Simulation summary

- bare RuAl(110) surface, surface Ru atom (bonded to H, 6 Al and 4 Ru, and to Ge of the adsorbate; 0.1 Å above the adsorbate-free surface's top heavy atom; one of 2 alike) beside reacted GeH4 (split into GeH2 (on Ru) and 2 × H (on Ru)), areal coverage of 1.00 per square nanometer: r2SCAN ΔSCF on r2SCAN+rVV10 geometries (remark: its lab check passed, but had no case like this; other products may be lower) E<sub>B</sub>(Ru 3d5/2) − E<sub>B</sub>(substrate Ru 3d5/2) 0.23 eV, initial-state part of BE(Ru 3d5/2) − BE(substrate Ru 3d5/2) 0.21 eV, final-state component of the Ru 3d5/2 CLS (referenced to the substrate line) 0.02 eV